DFT results

r2SCAN+SOC gives Na2 Se3 Zr1 (space group #12) an intrinsic Seebeck coefficient at 900 K with DOS scattering of 475 μV K⁻¹.